DFT results

| formula | symmetry | theory | remark | magnetic moment [μ_B/atom] |
|---|---|---|---|---|
| PbOs2O6 | R32 | DFT-r2SCAN | - | 0.00 |
| LiYS2 | R-3m | DFT-r2SCAN | - | 0.00 |
| CuF₄ | No. 43 | DFT-r2SCAN | - | 0.00 |
| SnCdFr₂Po₄ | No. 121 | r2SCAN+rVV10 | - | 0.00 |
| manganese(II) iodide (MnI₂) | No. 60 | r2SCAN+U+rVV10 | - | 0.00 |
| Cr₃LuSe₆ | No. 148 | r2SCAN+rVV10 | - | 0.90 |
| In₂Au | No. 164 | DFT-PBE | - | 0.00 |
| Pd₂BaP | No. 129 | DFT-r2SCAN | - | 0.00 |
| HfCCl | No. 12 | r2SCAN+rVV10 | - | 0.00 |
| bismuth copper oxysulfide (BiCuOS) | No. 129 | DFT-PBE | - | 0.00 |
| RbNbAs₂O₈ | No. 12 | DFT-r2SCAN | - | 0.00 |
| HgLiCsCl₄ | No. 40 | r2SCAN+rVV10 | - | 0.00 |
| PdTaNbS6 | Cm | rev-vdW-DF2 | - | 0.00 |
| GaEuO₂Cl | No. 12 | DFT-r2SCAN | the magnetic order is undecided | 1.40 |
| TlSbSe2 | Pm | r2SCAN+rVV10 | - | 0.00 |
| PbPrCa₂N | No. 123 | DFT-PBE | 4f moments left out | 0.00 |
| Al₂Sr₃Si₃ | No. 189 | DFT-r2SCAN | - | 0.00 |
| La₃O₂NBr₂ | No. 156 | r2SCAN+rVV10 | - | 0.00 |
| Mg₃YAs₃ | No. 160 | r2SCAN+rVV10 | - | 0.00 |
| GaWV₂B₅ | No. 187 | DFT-PBE | - | 0.00 |
| EuBe3Al2O7 | P3m1 | DFT-r2SCAN | the magnetic order is undecided | 0.54 |
| AgEuP | No. 194 | DFT-PBE | - | 2.33 |
| TiKCs₂F₆ | No. 71 | r2SCAN+U | the magnetic order is undecided | 0.10 |
| HoZrS2 | R-3m | DFT-PBE | 4f moments left out | 0.00 |